1. GeAs2S2Te2 (Imm2), at 2 GPa: DFT-PBEsol atomic volume 22.9 Å^3/atom
2. cubic CsPbBr3 (Pm-3m), at 3 GPa: DFT (LDA) theoretical lowest direct bandgap 1.064 eV
3. Cd2SSe (P3m1): SevenNet-l3i5 (machine-learned potential) atomic volume 28.1 Å^3/atom
4. O8 Ru1 Ti1 W2 (Pm), +1% biaxial strain in the (001) plane: DFT-PBE theoretical bandgap energy 0.00 eV